Calculations on the reaction RuO4 → RuO3* + O* at a full inhibitor layer of pivalic acid (bound by tBuCOOH → C5H9O2* + ½ H2; 3.9 per nm²) on TiN (100), bare (1.78 nm² cell, gas at 10 Pa) with transition-state theory on optB88-vdW//r²SCAN+rVV10 (remark: not checked against measurements; each molecule is taken to wait as the bound ion; from a constrained structure, not a true saddle; the reference layer relaxed to a lower form; the top may be a constrained point on the way into the layer; with estimated vibrations) yield a log10 of the back-reaction rate constant in s⁻¹ at 250 °C of -19.3 and a log10 of the reactive sticking coefficient at 250 °C of -9.5. Calculations on a single Mo adatom on Cu(111) with Pb in a quarter of its top layer with r²SCAN+rVV10 (remark: not checked against measurements; the adatom is metastable, as it's lower once it enters or rearranges the surface; functionals disagree on its spin; the added element's arrangement is assumed) yield an activation energy for adatom hopping along the easiest direction of 0.493 eV. Calculations on a two-atom system of uncharged Rh and Hf in free space (lowest electronic state found, spin-unrestricted) with scalar-relativistic r²SCAN (remark: spin-contaminated, so the true ground state's may differ) yield a net number of unpaired electrons at 0.9 Å of 1 and a net number of unpaired electrons at 1.2 Å of 1. Calculations on isolated Mo atom on free-standing monolayer h-BN with a four-atom hole (one N and its 3 neighbours) passivated by one H on each of its 6 rim atoms with r²SCAN+rVV10 (remark: this method missed its lab check; a lower state that displaces an atom of the sheet isn't counted) yield a depth of the deepest binding site below the free-atom energy (positive if bound) of 0.32 eV, an E_f at the lowest-energy site (μ_Mo = bulk Mo) of 5.67 eV and a most favourable site energy, adatom on the perfect sheet taken as zero of -0.07 eV. Calculations on the reaction GaCH3(g) → GaCH3* (adsorption of a growth species) on adsorbate-free GaAs(111)A in its (2×2) phase (1.66 nm² cell) with rev-vdW-DF2//r²SCAN+rVV10 (remark: not checked against measurements) yield an E_ads (negative for exothermic adsorption) of -0.44 eV. With PBEsol, we obtain for interstitial N in a stack of amorphous Al2O3 between W(110) electrodes with 6.2 more O per nm² (1.3 Å from the electrode's outer plane at interface 1, 8.8×10¹³ per cm²) (remark: one site in one model; the defect moves or rebonds away from this site) a change in the electrode's Bader electron count caused by the defect of -1.22 and a qB(N), the net Bader charge of -1.64 e. With PBEsol on HSE06 geometries, we obtain for the complex formed by titanium replacing hafnium and interstitial hydrogen in m-HfO2 (charge 0, spin 1/2, about C1 symmetry, nucleus: O with 1 Ti at 2.09 Å and 3 Hf at 2.12 to 2.22 Å, 2.09 Å from the atom with the most spin) a ¹⁷O hyperfine coupling (Axx + Ayy + Azz)/3 of 2.30 MHz, a ¹⁷O anisotropic HFCC A_aniso (A∥ = A_iso + 2A_aniso) of -4.15 MHz, an oxygen-17 quadrupole coupling constant (QCC) of 0.71 MHz and a Voronoi spin population of the atom of 0.031 electrons. With r²SCAN-D4//ωB97X-D3(BJ), we obtain for the MoF6·(CH3)2NNH2 adduct preceding gas-phase protolysis to Mo(CH3N(CH3)NH)F5 and HF (singlet) (remark: not checked against measurements) a H_rel (298 K, separated reactants as zero) of -73.0 kJ mol⁻¹. With transition-state theory on rev-vdW-DF2//r²SCAN+rVV10, we obtain for bis(cyclopentadienyl)dimethylhafnium adsorbed on a full inhibitor layer of bis(dimethylamino)dimethylsilane (bound by SiMe2(NMe2)2 → SiC4H12N* + C2H6N*; 1.3 per nm²), less one molecule per cell, on clean W(110) surface (1.48 nm² cell) (remark: not checked against measurements; with estimated vibrations) an activation energy for molecular desorption from the Arrhenius equation at 250 °C of 1.73 eV, a common logarithm of k_des in s⁻¹ for the molecularly adsorbed species leaving intact at 150 °C of -0.4, a common logarithm of k_des in s⁻¹ for the molecularly adsorbed species leaving intact at 250 °C of 3.6 and a common logarithm of k_des in s⁻¹ for the molecularly adsorbed species leaving intact at 350 °C of 6.3. Calculations on a surface Si atom (bonded to 4 Si; 2.8 Å below the surface's top heavy atom; one of 8 alike) of Si(100)-(2×1), with one OH and one H on each dimer, and every OH on the same side of the row with r²SCAN+rVV10 yield a smallest bonded Si–Si distance of 2.35 Å and a Si-Si bond length (max) of 2.37 Å. Calculations on the reaction cyclo[CH2CH2CH2CHCHCH]* → chd* + H* on Si-terminated C54-TiSi2(111) (chd: 1,3-cyclohexadiene) with RPBE//rev-vdW-DF2 (remark: not checked against measurements) yield an energy of reaction with all species adsorbed separately of 0.60 eV. Calculations on c-Si (Fd-3m) containing 1.5×10²¹ Bi atoms per cm³ on lattice sites (3.12 at.%) (periodic array of neutral dopants, at the undoped r2SCAN lattice, no spin-orbit coupling) with TASK on r²SCAN geometries (remark: the same calculation in HSE06 missed its lab check) yield a calculated bandgap shift of the undoped host with the same number of added electrons and a uniform compensating background of -0.034 eV, an optical effective mass of the undoped host with the same number of electrons added in a jellium background of 0.357 m_e and an unscreened Drude plasma energy with the dopants replaced by jellium at the same free-electron density of 2.45 eV. With RPBE-D3//r²SCAN+rVV10, we obtain for NH3 adsorbed on a free monolayer of MoS2, with one top S in 16 missing (coverage 0.72 per nm², intact) (remark: not checked against measurements) an adsorption energy (negative if bound) of -0.15 eV. With HSE06 on r²SCAN geometries, we obtain for a Ga atom (bonded to 4 O; 3.20 Å from the defect) at interstitial H (charge -1; as H on metal; nearest metals Zn at 1.7 Å, Zn at 1.7 Å, Ga at 2.5 Å, Zn at 3.0 Å and Ga at 3.2 Å) in amorphous In-Ga-Zn oxide (In:Ga:Zn = 1:1:2) (remark: such values missed their lab check; a learned potential made the glass; usually not the lowest form at this charge) a C_Q (e²qQ/h) of ⁷¹Ga of -12.5 MHz. Calculations on I4/mmm Pt2Si(112) under a thin melt-quenched SiO2 layer (layer of 40 atoms per nm², mean of 2 samples, 137 Å² surface cell) with r2SCAN (remark: a learned potential made the layer) yield a d(Pt–Si), mean over bonds between added atoms and substrate of 2.35 Å and a d(Si–O), mean over bonds between added atoms and substrate of 1.65 Å. Calculations on the gas-phase ion-pair formation e⁻ + Si2H4 → SiH2⁺ + SiH2⁻ + e⁻ (parent molecule: disilene) with PBE0-D3(BJ)//ωB97X-D3(BJ) (remark: not checked against measurements) yield a thermochemical reaction threshold ΔE(0 K) of 10.51 eV.